- NbMoSeTe3 in P3m1, +3% (0001) biaxial strain: PBEsol+DMFT largest lasting moment of a d shell in the paramagnet 0.351 μB, largest instantaneous moment of a d shell 1.809 μB, mass enhancement of the quasiparticles 1.216
- Ta2ZrTiN4 in P3m1: PBEsol+DMFT largest lasting moment of a d shell in the paramagnet 0.117 μB, largest instantaneous moment of a d shell 1.403 μB, mass enhancement of the quasiparticles 1.091
- MnIrCu2 in I4/mmm: PBEsol+DMFT largest lasting moment of a d shell in the paramagnet 3.625 μB, largest instantaneous moment of a d shell 3.776 μB
- TaW5Ti2 in I4/mmm: PBEsol+DMFT largest lasting moment of a d shell in the paramagnet 0.128 μB, largest instantaneous moment of a d shell 1.591 μB, mass enhancement of the quasiparticles 1.045
- Ni2Ru3 in R-3m: PBEsol+DMFT largest lasting moment of a d shell in the paramagnet 0.215 μB, largest instantaneous moment of a d shell 1.588 μB, mass enhancement of the quasiparticles 1.423
- CuMnAs in P4/nmm, -3% biaxial strain parallel to (001), zero out-of-plane strain: PBEsol+DMFT (remark: not the ground state) largest lasting moment of a d shell in the paramagnet 2.386 μB, largest instantaneous moment of a d shell 2.846 μB
- SrPdMnGe2 in F222: PBEsol+DMFT largest lasting moment of a d shell in the paramagnet 2.991 μB, largest instantaneous moment of a d shell 3.283 μB
- Zr4Ru in I4/m: PBEsol+DMFT largest lasting moment of a d shell in the paramagnet 0.076 μB, largest instantaneous moment of a d shell 1.482 μB, mass enhancement of the quasiparticles 1.019
- Hf3TiN4 in Cmmm: PBEsol+DMFT largest lasting moment of a d shell in the paramagnet 0.181 μB, largest instantaneous moment of a d shell 1.463 μB, mass enhancement of the quasiparticles 1.130
- Ti3S2O4 in C2/m: PBEsol+DMFT largest lasting moment of a d shell in the paramagnet 0.006 μB, largest instantaneous moment of a d shell 1.257 μB
- MoCdInF6 in P312: PBEsol+DMFT largest lasting moment of a d shell in the paramagnet 2.874 μB, largest instantaneous moment of a d shell 2.969 μB
- Fe8In in I4/mmm: PBEsol+DMFT largest lasting moment of a d shell in the paramagnet 2.170 μB, largest instantaneous moment of a d shell 2.555 μB